First-principles data

Cs single atom + V_Se(top) + V_Se(bottom), nearest pair, in free-standing 1T-HfSe2 monolayer, adatom at its binding site | r2SCAN+rVV10 | net Bader charge of Cs 0.86 e | shortest cesium–selenium distance 3.86 Å | shortest cesium–hafnium distance 4.26 Å